DFT results

- Ta₂Nb₁₃C₆N₉ [P1], dopant pair: middle: DFT (r2SCAN) shortest Ta–Ta distance 4.142 Å